Computed values

Sn3WSe8 (space group P-3m1) by r2SCAN+rVV10 → volume per atom 25 Å^3/atom
CrGe2F6 (space group P-1), neutral chromium vacancy, 36-atom supercell by DFT (LDA) → M_tot per cell 10 μB, maximum local spin moment 3.962 μB